Calculated properties

the reaction Si2* → 2 Si* on Ni-terminated δ-Ni2Si(100) (axes b < a < c) was studied in harmonic transition-state theory on rev-vdW-DF2 (remark: this method missed its lab check on barriers; the saddle has no imaginary mode on a rigid slab), where its 200 °C forward rate constant, log10(k/s⁻¹) equals 8.9, its 300 °C forward rate constant, log10(k/s⁻¹) equals 9.6 and its 400 °C forward rate constant, log10(k/s⁻¹) equals 10.1. Within harmonic transition-state theory on optB88-vdW//rev-vdW-DF2, the reaction CH3CHCH2* → CH2CHCH2* + H* on Ru(0001) (remark: the same calculation in rev-vdW-DF2 missed its lab check on barriers) is found to have a 200 °C forward rate constant, log10(k/s⁻¹) of 9.7, a 300 °C forward rate constant, log10(k/s⁻¹) of 10.3, a 400 °C forward rate constant, log10(k/s⁻¹) of 10.8, a log₁₀(k_−1/s⁻¹), reverse step, per site with θ = 1 for each reacting adsorbate, T = 300 °C of 7.2 and a log10 of the reactive sticking coefficient at 300 °C of 0.0.